Simulation summary

With r²SCAN, we obtain for the Zn–C complex (Zn<sub>Al</sub>–C<sub>Al</sub>) in α-alumina (space group R-3c) (charge 0, C1 symmetry, atom: the defect's C, with 3 O as neighbours) an on-site force constant along the stiffest axis (all other atoms fixed) of 73.6 eV/Å², a middle eigenvalue of the on-site force-constant matrix with all other atoms held fixed of 62.7 eV/Å² and a smallest eigenvalue of the on-site force-constant matrix with all other atoms held fixed of 22.6 eV/Å².

Calculations on host Al-O bond close to the interface of an amorphous Al<sub>2</sub>O<sub>3</sub> film on amorphous SiO<sub>2</sub> (0.6 Å into the amorphous Al2O3 from interface 1, total charge 0, reaction: Al-O + H2O → Al-OH + H-O) with r²SCAN (remark: one path at one site in one model; the bonds that change differ from those named; an end point may not be fully relaxed; more than one step, with one saddle converged; not checked against measurements) yield an energy of the transition state with respect to the neutral site plus free H<sub>2</sub>O of -0.02 eV.

With r²SCAN with semicore states, we obtain for an O atom (bonded to 2 In and 2 Ga at 1.88 to 2.39 Å) in amorphous InGaZnO4 of low density (4.75 g/cm³) (defect-free, quenched sample 7) (remark: such values missed their lab check; a learned potential made the glass) a ¹⁷O NMR quadrupolar coupling parameter C_Q of 3.59 MHz.

Calculations on a free pair of neutral vanadium and tungsten atoms (lowest unrestricted SCF solution located) with scalar-relativistic r²SCAN yield a total spin squared ⟨S²⟩ at an interatomic distance of 0.3 Å of 3.77, a total spin squared ⟨S²⟩ at an interatomic distance of 0.35 Å of 3.76, a total spin squared ⟨S²⟩ at an interatomic distance of 0.4 Å of 0.76, a total spin squared ⟨S²⟩ at an interatomic distance of 0.45 Å of 0.76, a total spin squared ⟨S²⟩ at an interatomic distance of 0.5 Å of 0.75 and a total spin squared ⟨S²⟩ at an interatomic distance of 0.6 Å of 0.75.

With optB88-vdW//rev-vdW-DF2, we obtain for the CH<sub>3</sub>NCH<sub>2</sub>* + O* → CH<sub>3</sub>NCH* + OH* step on the (111) surface of Cu (remark: the same calculation in rev-vdW-DF2 missed its lab check; a lower minimum lies just before the saddle) an E<sub>act</sub> vs. separately adsorbed reactants of 0.83 eV.

Calculations on the Σ5 (310)[001] symmetric tilt GB in CsCl-type RuAl with Ti on Ru sites (GB solute coverage = 1.18 atoms nm⁻²) with r²SCAN yield a min. Ti-Ru interatomic distance, d<sub>min</sub> of 2.42 Å, a min. Ti-Al interatomic distance, d<sub>min</sub> of 2.58 Å, a Bader charge of the Ti solute of 1.34 e and an additional expansion perpendicular to the boundary plane vs. the clean boundary of 0.03 Å.

With LAK on r²SCAN geometries, we obtain for an O atom (bonded to 3 Ga; to 4 Ga without the defect; 2.26 Å from the defect) at an O vacancy holding two H (charge 0; as two H on metals; the missing O was bonded to 2 Ga and 2 Zn; nearest metals Zn at 1.8 Å, Ga at 2.0 Å, Ga at 2.1 Å, Zn at 2.3 Å and Ga at 3.3 Å) in amorphous Ga-Zn oxide (Ga:Zn = 5:1) (remark: such values missed their lab check; a learned potential made the glass) a ¹⁷O NMR quadrupolar coupling parameter C_Q of 4.96 MHz.

With r²SCAN, we obtain for yttrium-doped ZrO<sub>2</sub>, monoclinic P21/c polymorph, 6.25% cation-site substitution, 1.56% of O sites vacant as compensation (epitaxially strained to the (111) plane of the polar phase at +2% biaxial strain, in its own lowest-energy orientation, single Zr<sub>30</sub>Y<sub>2</sub>O<sub>63</sub> SQS) (remark: not checked against measurements) a smallest pseudocubic lattice constant of 5.018 Å, a b<sub>pc</sub> (a<sub>pc</sub> ≤ b<sub>pc</sub> ≤ c<sub>pc</sub>) of 5.173 Å and a maximum pseudocubic lattice parameter of 5.355 Å.

Calculations on a regular Si-O bond near the interface of amorphous SiO2 on amorphous InGaZnO4 (model 2) (2.1 Å into the amorphous SiO2 from interface 1, total charge 0, reaction: Si-O + H2 → Si-H + H-O) with r²SCAN+rVV10 (remark: one path at one site in one model; may include a change elsewhere in the stack; the reactants have a lower arrangement; not checked against measurements) yield an E<sub>a</sub> (forward) of 2.51 eV and a reaction energy of 1.53 eV.

With HSE06-D3(BJ)//r²SCAN+rVV10, we obtain for the etch step (*O)2SiCl2 + HCl(g) + H2O(g) → (*O)SiCl3 + *OH + H2O(g) (HCl breaking the Si-O back bond, with H2O as the proton's relay; once the site has reacted with 1 HCl) on amorphous SiO<sub>2</sub> slab terminated with OH at an areal density of 4.1 nm⁻² (Si center, neighbors before reaction O (1.60 Å), O (1.61 Å), Cl (2.02 Å) and Cl (2.04 Å), scission of the 1.61 Å bond, 1.45 nm² cell) (remark: not checked against measurements; one patch of a glass that a learned potential made; one site of one small amorphous model; the surface is metastable, as it has a lower form) an energy of co-adsorption of both molecules prior to reaction (exothermic negative) of -1.20 eV, a net energy change from isolated reactants to isolated products of -0.13 eV, an adsorbed product complex energy with respect to the isolated reactants of -0.66 eV and a desorption energy of the gas-phase product of 0.53 eV.

Calculations on substitutional N on the O site in amorphous Ga-Zn-O (Ga:Zn = 1:1) (on a threefold-coordinated O site with Ga (1.83, 1.84 Å) and Zn (1.98 Å) neighbors in the pristine host) with HSE06 (relaxed in HSE06) (remark: a learned potential made the glass; not checked against measurements, and a related check on crystals missed; one site in one model) yield a donor level (1+/0) below E<sub>c</sub> of 2.58 eV, an acceptor level (0/1-) below E<sub>c</sub> of 1.41 eV, a transition level (1+/1-) above E<sub>v</sub> of 1.12 eV, a donor level (1+/0) above E<sub>v</sub> of 0.54 eV and an acceptor level (0/1-) above E<sub>v</sub> of 1.70 eV.

With transition-state theory on rev-vdW-DF2//r²SCAN+rVV10, we obtain for the reaction [C3H7O]* + HfCp(NMe2)3 → NMe2* + [C3H7O]Hf(C5H5)(NMe2)2 (HfCp(NMe2)3 = (cyclopentadienyl)tris(dimethylamido)hafnium) at a full inhibitor layer of isopropanol (bound by iPrOH → C3H7O* + ½ H2; 4.0 per nm²) on bare W(110) surface (10 Pa gas pressure, 1.48 nm² cell) (remark: not checked against measurements; a structure isn't fully relaxed; an inhibitor lifts off the surface, over an unknown barrier; an upper limit; from a constrained structure, not a true saddle; the final products' energy is unknown; the true top may be higher; with estimated vibrations) a log10 of the site-normalized net reaction rate in s⁻¹ at 150 °C, with competing channels neglected of -28.4, a log10 of the site-normalized net reaction rate in s⁻¹ at 250 °C, with competing channels neglected of -24.3 and a log10 of the site-normalized net reaction rate in s⁻¹ at 350 °C, with competing channels neglected of -21.5.

With ωB97M-V//ωB97X-D3(BJ), we obtain for the gas-phase dissociation W(NtBu)2(NMe2)2 → W(NtBu)(NMe2)2 + NtBu (remark: not checked against measurements) a 0 K bond dissociation energy of 5.30 eV.

Calculations on RuCp2 adsorbed on bare Si(100), with buckled dimers (p(2×2)) (adsorbed without dissociation, 0.85/nm²) with RPBE-D3//r²SCAN+rVV10 (remark: the same calculation in r2SCAN+rVV10 missed its lab check; partly dissociated, with a bond stretched by over 18%) yield an adsorption energy, defined as E(adsorbate/surface) − E(surface) − E(free adsorbate) of -1.83 eV.

With HSE06, we obtain for Hf incorporated on the As sublattice (Hf<sub>As</sub>) in monoclinic arsenic triselenide (4e site, 3-fold Se coordination, ⟨d⟩ = 2.42 Å) a shortest Hf–Se separation, defect charge -2 of 2.51 Å, a magnitude of the Hf displacement from its lattice site for defect charge -2 of 0.85 Å, a shortest Hf–Se separation, defect charge -3 of 2.49 Å and a magnitude of the Hf displacement from its lattice site for defect charge -3 of 0.84 Å.

With ωB97M-V//ωB97X-D3(BJ), we obtain for the gas-phase dissociation SiH3Et⁺ → SiH3 + C2H5⁺ (remark: not checked against measurements) an E<sub>diss</sub> at 0 K of 1.89 eV.

Calculations on the reaction [C2H3O2]* + MoO2Cl2 → Cl* + [C2H3O2]MoO2Cl* at a full inhibitor layer of acetic acid (bound by AcOH → C2H3O2* + ½ H2; 7.6 per nm²) on bare Ru(0001) surface (10 Pa gas pressure, 1.57 nm² cell) with transition-state theory on r²SCAN+rVV10 (remark: not checked against measurements; a lower path may exist; an unconfirmed saddle; the adsorbed precursor is ionized, so this holds only at about one per cell; with estimated vibrations) yield a lg(A/s⁻¹) for the forward reaction of the adsorbed reactant, T = 400 °C of 12.3 and a log k (base 10, k in s⁻¹) for the surface reaction from the adsorbed state at 400 °C of 0.6.

With DD-PBE0, we obtain for an O vacancy holding one H in amorphous In-Zn oxide (In:Zn = 2:1) (averaged across sites) (remark: a learned potential made the glass; not checked against measurements; leaves out levels buried in the valence band, so may be too shallow; some of its traps are shallow in r2SCAN, and may ionise in a larger cell) an occupied defect Kohn–Sham eigenvalue relative to the CBM, charge -1 of -1.11 eV.

With transition-state theory on optB88-vdW//r²SCAN+rVV10, we obtain for the reaction O-H* + HfCpCl3 → O-Hf(C5H5)Cl2* + HCl (HfCpCl3 = trichloro(cyclopentadienyl)hafnium) at a full inhibitor layer of bis(dimethylamino)dimethylsilane (bound by SiMe2(NMe2)2 + H* → SiC4H12N* + C2H7N; 1.7 per nm²), less one molecule per cell, on a-HfO<sub>2</sub> slab with 6.7 surface OH per nm² (10 Pa gas pressure, 1.19 nm² cell) (remark: not checked against measurements; from a constrained structure, not a true saddle; one patch of a glass that a learned potential made; the separated products may be too high; with estimated vibrations) a log10 of the site-normalized net reaction rate in s⁻¹ at 150 °C, with competing channels neglected of 4.1, a log10 of the site-normalized net reaction rate in s⁻¹ at 250 °C, with competing channels neglected of 4.1 and a log10 of the site-normalized net reaction rate in s⁻¹ at 350 °C, with competing channels neglected of 3.9.

With optB88-vdW//rev-vdW-DF2, we obtain for *SiBrI → *SiBr + *I on TaSi<sub>2</sub>(10-12) (Si-terminated) (remark: not checked against measurements; the surface itself rearranges) an energy change of the surface reaction, each species adsorbed on its own of -0.92 eV.

With HISS, we obtain for an O vacancy with added H near the interface of amorphous HfO2 on monolayer WSe2 (2.0 Å into the a-HfO<sub>2</sub> from interface 1) (remark: one site in one model; the defect moves or rebonds away from this site; includes a wider rearrangement of the stack; a lower structure may be missing; not checked against measurements) a binding energy (positive if bound) relative to a free H atom (Fermi level at the CBM of monolayer WSe2) of 3.45 eV.

Calculations on gaseous SiF2(OEt) (name: ethoxodifluorosilicon) with binary-encounter-Bethe (BEB) theory on Hartree-Fock orbitals with an ωB97M-V threshold (remark: not checked against measurements) yield an electron-impact total ionization cross section (TICS) at 10 eV of 0.0688 Å², an electron-impact total ionization cross section (TICS) at 12 eV of 0.233 Å², an electron-impact total ionization cross section (TICS) at 15 eV of 0.637 Å², an electron-impact total ionization cross section (TICS) at 20 eV of 2.21 Å², an electron-impact total ionization cross section (TICS) at 30 eV of 5.59 Å² and an electron-impact total ionization cross section (TICS) at 50 eV of 8.98 Å².

Calculations on Mn diffusing interstitially in HfZrO<sub>4</sub> (HZO) (space group Pc) (an ordered alloy, path: the lowest for long-range travel along one line, charge +3) with r²SCAN (remark: not checked against measurements) yield an activation barrier for hopping of 2.45 eV.

Calculations on interstitial Ar (Ar<sub>i</sub>) in beta-gallium oxide (space group C2/m) (Δμ<sub>i</sub> = 0 for all elements, relative to the elemental phases) with r²SCAN with HSE06 band edges (remark: a lower state may be missing; not checked against measurements) yield a formation energy for E<sub>F</sub> in the middle of the band gap of 6.66 eV and an energetically most favorable charge state, Fermi level halfway between VBM and CBM of 0.00 e.